Computed values

Fe7Co2 in P-3m1, (10-10) surface, 3.4 Å film; HSE03; density of states within about 0.2 eV of the Fermi energy 0.363 states/eV per atom; spin polarization P close to the Fermi level -21.07 %; maximum spin magnetic moment on a single atom 3.228 Bohr magnetons
tetragonal ScCoBN in P4/nmm, no. 129, neutral Co-on-Sc antisite defect, 32-atom cell; HSE06; density of states within about 0.4 eV of the Fermi energy 0.173 states/eV per atom; spin polarization P close to the Fermi level 23.39 %; maximum spin magnetic moment on a single atom 2.179 Bohr magnetons
trigonal TiMo₂SiC₄ in P3m1, no. 156, neutral O interstitial, 32-atom cell; EV93; density of states within about 0.4 eV of the Fermi energy 0.280 states/eV per atom
monoclinic In₃Ga₃PSb₅ in Cm, no. 8; optB88-vdW; calculated occupied-unoccupied gap 0.108 eV
rhombohedral Rb₃WO₃F₃ in R3, no. 146, H dopant on an O site, 1 in 9; HSE06; calculated largest energy gap near the Fermi level 3.638 eV; calculated occupied-unoccupied gap 2.519 eV; M_tot per cell 1 Bohr magnetons
monoclinic Ga₅AlP₄As₂ in Cm, no. 8; PET-OMat-S (machine-learned potential); volume 22 Å3/atom
rhombohedral Y₈CGe₃Te₄ in R-3m, no. 166, neutral missing Te atom (site 1 of 2), 32-atom cell, from the pure elements; r2SCAN (remark: doubtful); formation enthalpy 3.0 eV
monoclinic ordered Rb₀.₅K₀.₅SbS₂ in C2, no. 5, neutral missing Rb atom, 32-atom cell; PBEsol; average outward displacement of the defect's nearest neighbors 0.018 angstrom; largest displacement of a host atom 0.212 angstrom
orthorhombic LiBC₂O₄F₂ in Cmcm, no. 63, neutral missing C atom, 40-atom cell; HSE06; calculated largest energy gap near the Fermi level 4.778 eV; calculated occupied-unoccupied gap 4.778 eV
trigonal calcium nitride in P-3m1, no. 164; r²SCAN+D3(BJ) (remark: doubtful: it includes the strain energy of another functional's geometry); formation energy -1.0 eV atom⁻¹; vs experiment: Ca3N2 (Ia-3): formation enthalpy -436 kJ/mol, or -0.904 eV/atom (298 K)
Cd2HgZn3Se6 in P3m1, Sb substituting for Cd (site 2 of 2), 12.5% Sb; B3LYP; calculated occupied-unoccupied gap 0.000 eV
(100)-oriented tetragonal Hg₂SiS₄ surface in I-42m, no. 121, 8.7 Å film; HSE06; calculated minimum vertical band gap 3.144 eV
trigonal Ag₂Cu₃In in P3m1, no. 156, Zn dopant on an Ag site (site 3 of 4), 1 in 16; HSEsol; density of states within about 0.4 eV of the Fermi energy 0.260 states/eV per atom
(100)-oriented monoclinic TiNbGe₂Si₂ surface in C2, no. 5, 6.4 Å film; r2SCAN; calculated energy band gap 0.0 eV
monoclinic AuTeSe in P2/c, no. 13, neutral missing Au atom (4-fold site), 24-atom cell, from the pure elements; HSE06 (remark: doubtful: it includes the strain energy of another functional's geometry); formation enthalpy 1.3 eV
monoclinic CaSb₂F₁₂ in C2, no. 5, sheet, 2 layers; HSEsol; calculated energy band gap 7.3 eV